DFT-PBEsol gives KNaBeGeCl6 [R3] an enthalpy of formation of -1.45 eV atom⁻¹.

DFT-PBEsol gives In₃Ga₅C₆ [Pm, #6] a density of states within about 0.4 eV of the Fermi energy of 0.087 states/eV per atom.

Experimentally, unstrained Nb3Ge (A15, Pm-3n) has a = 5.179 Å (nominal composition, annealed at 1350 C, sample contains Nb5Ge3, X-ray diffraction). Experimentally, unstrained Nb3Ge (β-W type, Pm-3n) has a density of 8.47 g/cm³ (X-ray density). DFT (r2SCAN) gives A15 Nb₃Ge (-1.5% biaxial strain in the (111) plane) a unit-cell edge length a of 5.125 Å, a mass per unit volume of 8.673 g/cc and a mean nearest-neighbor separation of 2.638 Å.

hybrid DFT (HSE06) gives La₄FeCuCo₂Ge₈ [Cm, #8] (at 2.5 GPa) a mean atomic volume of 18.9 Å^3/atom.